First-principles data

At the rev-vdW-DF2 level, Ca$_{Mg}$ in MgNiAu$_{6}$ (space group #123) (1 in 4) (remark: doubtful: it includes the strain energy of another functional's geometry) shows a substitution energy of -0.36 eV.
At the optB86b-vdW level, Zn4S3Te (space group P-4m2) shows a calculated widest gap near the Fermi level of 1.109 eV and a calculated gap between filled and empty levels of 1.109 eV.
At the vdW-DF2 level, La$_{Ba}$ (10-fold site) in BaIrO$_{3}$ (space group #15) (1 in 6) (remark: doubtful: it includes the strain energy of another functional's geometry) shows a substitution energy of -1.61 eV.
According to WC, the (11-20) surface of Ba$_{2}$NH (space group #164) (5.8 Å film) (remark: doubtful: it includes the strain energy of another functional's geometry) has a surface energy of 0.65 J/m2.
According to r2SCAN+rVV10, the (010) surface of HfTiNi$_{2}$ (space group #11) (7.9 Å film) has a calculated band gap of 0.00 eV.
At the r²SCAN level, the (11-20) surface of TiSiC$_{2}$ (space group #160) (4.8 Å film) shows a work function of 4.22 eV.
At the r2SCAN+SOC level, the (11-20) surface of Sc4Ag2ZnGa (space group R-3m) (9.5 Å film) shows a work function of 3.82 eV.
According to r2SCAN+rVV10+SOC, Sb$_{Si}$ (4-fold site) in Mo$_{2}$CoNiSi$_{2}$ (space group #160) (1 in 8) has a density of states within about 0.4 eV of the Fermi level of 0.902 states/eV per atom.
According to PET-MAD-S 1.6 (machine-learned potential), a neutral Ag-on-Bi antisite in AgZnBi (space group C2/m) (24-atom cell, from the pure elements) has a formation energy of 0.39 eV.
According to GGA-PBEsol, YZrCu$_{2}$Ga$_{2}$ (space group #187) has an elastic constant C33 of 125.8 GPa, an elastic constant C44 of 59.33 GPa, a Poisson's ratio (Hill average) of 0.263, a longitudinal speed of sound in a polycrystal of 5.091 km/s, a transverse speed of sound in a polycrystal of 2.887 km/s and an elastic Debye temperature of 368.6 K.
At the GGA-PBEsol level, the (100) surface of TiV$_{2}$N (space group #129) (6.0 Å film) shows a density of states within about 0.2 eV of the Fermi level of 1.133 states/eV per atom.
At the GGA-PBEsol level, SrPt$_{2}$Si (space group #180) shows an elastic constant C33 of 140.9 GPa, an elastic constant C44 of 53.29 GPa, a Poisson's ratio (Hill average) of 0.360, a longitudinal speed of sound in a polycrystal of 4.073 km/s, a transverse speed of sound in a polycrystal of 1.903 km/s and an elastic Debye temperature of 235.5 K.
According to DFT-LDA, the (100) surface of CaBiO2I (space group I4mm) (8.0 Å film) has a surface energy of 0.71 J/m2.
According to HISS, a nanosheet of YSI (space group #59) (2 layers) (remark: doubtful) has an electron effective mass of 0.53 m_e.
According to GGA-PBEsol, neutral V$_{Al}$ (site 5 of 6) in GaAl$_{3}$As$_{4}$ (space group #156) (64-atom cell) has a largest spin moment on one atom of 0.237 μB.
At the r2SCAN+rVV10 level, neutral V$_{Fe}$ (site 2 of 3) in Ti$_{4}$Fe$_{3}$Pd (space group #123) (32-atom cell, from the pure elements) (remark: doubtful: it includes the strain energy of another functional's geometry) shows a formation energy of 1.40 eV.
At the sX-LDA level, Fe$_{Cr}$ (site 1 of 2) in Cr$_{4}$BiSe$_{8}$ (space group #166) (1 in 8) shows a net spin moment of the cell of 24.41 μB and a largest spin moment on one atom of 4.276 μB.
According to HSE, neutral La$_{Cu}$ (6-fold site) in LaCu$_{7}$O$_{12}$ (space group #204) (40-atom cell) has a density of states within about 0.4 eV of the Fermi level of 0.154 states/eV per atom.
According to HSE, the (11-20) surface of CaMg5P4 (space group P-3m1) (6.3 Å film) has a mean distance to the nearest neighbour of 2.573 Å, a distance between the film's outermost nuclei of 4.433 Å and a shortest distance between two atoms of 2.486 Å.
At the r2SCAN+D3(BJ) level, CsCaBr$_{3}$ (space group #63) shows a calculated band gap of 4.93 eV.
At the r2SCAN+rVV10 level, a nanosheet of VSe$_{2}$ (space group #160) (2 layers) (remark: doubtful) shows an electron affinity of 5.27 eV.
According to r²SCAN, Zr2Ta2NbFe (space group C2/m) has a mean distance from Nb to its 12 nearest neighbours of 2.941 Å and a mean distance from Ta to its 12 nearest neighbours of 2.941 Å.
At the r2SCAN+D3(BJ) level, S$_{Te}$ in SbTeI (space group #12) (1 in 12) shows a substitution energy of -0.29 eV.
At the PET-OMat-S (machine-learned potential) level, PbSiGe$_{6}$ (space group #82) shows a bulk modulus of 52 GPa.